Computed values

| Formula | Symmetry | Method | S-wave velocity of the polycrystalline material [km/s] | Elastic Debye temperature θ_D [K] |
|---|---|---|---|---|
| Ba8Pd4Te3S | C2/m | PET-OMAD-S+D3(BJ) (machine-learned potential) | 1.707 | 173.6 |
| Pd2Cu4Ag | Cm | PET-OMat-S (machine-learned potential) | 1.992 | 279.3 |
| Lu2Sc2CS3 | Cmmm | PET-OMAD-S (machine-learned potential) | 3.122 | 400.9 |
| Sr3CaPd4P4 | Pmm2 | DFT (PBEsol) | 2.508 | 303.1 |
| Mo5WFe2S8 | P1 | MACE-MPA-0 (machine-learned potential) | 2.379 | 306.7 |
| Ti8Fe6IrRh | I4/mmm | PET-OMat-S (machine-learned potential) | 3.003 | 421.3 |
| Li4OBrCl | Cmcm | MACE-MPA-0 (machine-learned potential) | 2.416 | 329.5 |
| Ir4Pt4Cu3Ni3 | P1 | PET-OMat-S (machine-learned potential) | 2.351 | 328.2 |